Computed values

Task: estimate the rev-vdW-DF2 with spin-orbit coupling result for an 8-monolayer-thick MoSe2 film with AbA BcB CaC AbA BcB CaC AbA BcB stacking order (stacking notation starts at the bottom, capitals mark anions) (remark: not checked against measurements).
Answer: share of the conduction band minimum on layer 3 from the bottom 24 %, share of the conduction band minimum on layer 4 from the bottom 9 %, share of the conduction band minimum on layer 5 from the bottom 2 %, share of the conduction band minimum on layer 6 from the bottom 0.00 %, share of the conduction band minimum on layer 7 from the bottom 0.00 % and share of the conduction band minimum on layer 8 from the bottom 0.00 %

Q: What does HSE06 on r2SCAN+rVV10 geometries give for an 8-monolayer-thick WS2 film with AbA BcB CaC AbA BcB CaC AbA BcB stacking order (stacking notation starts at the bottom, capitals mark anions) (remark: not checked against measurements)?
A: The share of the conduction band minimum on layer 3 from the bottom is 0.00 %, the share of the conduction band minimum on layer 4 from the bottom is 0.00 %, the share of the conduction band minimum on layer 5 from the bottom is 0.00 %, the share of the conduction band minimum on layer 6 from the bottom is 0.00 %, the share of the conduction band minimum on layer 7 from the bottom is 0.00 % and the share of the conduction band minimum on layer 8 from the bottom is 0.00 %.